When VAu3 (R-3m, rhombohedral) is calculated with HSEsol, the atomic volume is 16.9 A^3/atom. We ran PET-OMAD-S (machine-learned potential) on LiLaAg2 (R-3m, rhombohedral) and found that its atomic volume is 23.0 A^3/atom. We ran SevenNet-l3i5 (machine-learned potential) on Rb2MnI5Br (I4mm, tetragonal) and found that its atomic volume is 39.6 A^3/atom. When Zr4PdAg (P4/mmm, tetragonal) is calculated with HSE06 hybrid DFT, the atomic volume is 20.7 A^3/atom. We ran HSE06 hybrid DFT on Cu8Co (I4/mmm, tetragonal) and found that its atomic volume is 12.1 A^3/atom. When ZrS2 (C2/m, monoclinic) is calculated with DFT-LDA, the atomic volume is 21.2 A^3/atom. When Ni4HgSb (C2/m, monoclinic) is calculated with HSE06 hybrid DFT, the atomic volume is 13.6 A^3/atom. We ran MS2 on CaAuGaAl2 (I4mm) and found that its atomic volume is 19.8 A^3/atom.